Computed values

compound & case & functional & remark & E_seg vs. substitutional solute in bulk Mo (E_seg < 0: segregation favored) [eV] \\
\hline
Pd solute at the Σ19 (116)/[1-10] symmetrical tilt grain boundary of bcc Mo & lowest-energy interstitial site, one solute atom per 0.61 nm² & r2SCAN meta-GGA & this method missed its lab check & -1.42 \\